formula	case	method	remark	dissolution energy of bixbyite Gd2O3 with displaced host cations forming monoclinic HfO2 [eV per Gd]	vacuum-level step change ΔΔE_vac (doped minus undoped, dopant side minus opposite side) [eV]
Pca2_1 Hf0.5Zr0.5O2 (010) slab in vacuum (6 cation layers)	polar axis c, Hf and Zr in alternate planes, 2×1 cell, bare, doped with 2 Gd for Hf and 1 O vacancy per 53 Å² cell, dopants in the second cation layer	PBEsol on r2SCAN+rVV10 geometries	not checked against measurements; includes a move of the O vacancy to the surface	-0.123	-0.75